crystal  symmetry  functional  average volume per atom [Å³/atom]
RuSi$_{2}$  Fm-3m, No. 225  DFT-PBEsol  15.0